Computed values

Compound; Space group; Functional; Cohesive energy by AFQMC [eV per atom]; Share of the cohesive energy that comes from correlation [%]
BaAl(BO3)F2; P63/m; AFQMC on cohesion (with the RPA's size correction); 6.16; 26